DFT results

1. adsorbate-free TiN(100) paired with non-crystalline SiO2 bearing 4.1 OH per square nanometre, initial uptake of MoCl5 with no inhibitor, at 10 Pa precursor: transition-state theory on rev-vdW-DF2//r2SCAN+rVV10 (no better than guessing on published processes) (remark: this method missed its lab check on sticking probabilities; first steps on ideal surfaces, not a film's selectivity; one patch of a glass that a learned potential made; the slab has a lower form; this approach missed its lab check on selectivity; uptake on SiO2 may be too low; uptake on TiN(100) may be too high) log10 of the uptake rate on TiN(100) over that on SiO2 at 250 °C 2.0, log10 of the uptake rate on TiN(100) over that on SiO2 at 400 °C 2.5, log10 of the uptake rate on TiN(100) over that on SiO2 at 550 °C 2.8